When Cd4SSe2Te (Pm) (under +2.25% of biaxial strain in the (010) plane ({11-20} on the underlying hexagonal axes)) is calculated with PBEsol+D3(BJ), the computed E_LUMO − E_HOMO is 0.113 eV. When a substitutional Cl impurity at the S site (Cl_S) (site 2 of 2) in alpha-disodium disulfide (with 16.7% chlorine) is calculated with PBEsol0, the computed E_LUMO − E_HOMO is 0.000 eV. When In substituting for Ga in ThGa2 (I41/amd) (under +1.6% of biaxial strain in the (001) plane, 25% In) is calculated with HSE03, the computed E_LUMO − E_HOMO is 0.000 eV. We ran PBE+D3(BJ) on Ga3Al3AsSb5 (#1) and found that its computed E_LUMO − E_HOMO is 0.025 eV. When Ge2Si (#156) (+4.5% biaxial strain in the (0001) plane ({111} of the parent cubic lattice)) is calculated with PBEsol, the computed E_LUMO − E_HOMO is 0.000 eV. When S substituting for P in hexagonal Li3P (P63/mmc) (1 in 6) is calculated with HSE06, the computed E_LUMO − E_HOMO is 0.000 eV. We ran HSE06 on a substitutional Sb impurity at the W site (Sb_W) (next to 6 Se) in a sheet of W4Se7S (with 25% antimony) and found that its computed E_LUMO − E_HOMO is 0.000 eV. We ran HSE06 on a neutral S vacancy (V_S) (next to 1 Hf and 2 Ti) in Hf2TiS6 (#12) (27 atoms per supercell) and found that its computed E_LUMO − E_HOMO is 0.152 eV, its total spin magnetic moment of the cell is 2 Bohr magnetons and its max. atomic spin moment m_s is 0.698 Bohr magnetons. We ran PBE on a substitutional Si impurity at the As site (Si_As) in luzonite-type InGa3As4 (with 6.25% silicon) and found that its computed E_LUMO − E_HOMO is 0.000 eV. When a substitutional In impurity at the Ge site (In_Ge) (next to 3 Se) in a sheet of Ge3SSeTe (1 of 12 replaced) is calculated with rev-vdW-DF2, the computed E_LUMO − E_HOMO is 0.000 eV and the computed widest gap in the density of states around E_F is 0.228 eV. We ran PBEsol on a neutral C vacancy in Mg3CTe (Pm-3m) (35-atom cell) and found that its computed E_LUMO − E_HOMO is 0.000 eV. We ran PBEsol on a substitutional S impurity at the Se site (S_Se) in Sn2SeTe (#166) (1 of 7 replaced) and found that its computed E_LUMO − E_HOMO is 0.000 eV.